Calculated properties

Y3Si2 in R-3m
functional: r2SCAN+rVV10
electronic density of states near the Fermi level (within about 0.2 eV): 1.036 states/eV per atom

YLa2Ga3 in P4/mmm
functional: r2SCAN+SOC
electronic density of states near the Fermi level (within about 0.2 eV): 0.449 states/eV per atom

SbSc2Se in #160, on the lattice of Sc2SbTe
functional: PBEsol+SOC
electronic density of states near the Fermi level (within about 0.2 eV): 0.759 states/eV per atom
average band velocity magnitude at EF: 2.506 10⁵ m/s

GaPPt5 in #123, -4.5% uniaxial strain along [110], other dimensions held
functional: DFT (LDA)
electronic density of states near the Fermi level (within about 0.2 eV): 0.188 states/eV per atom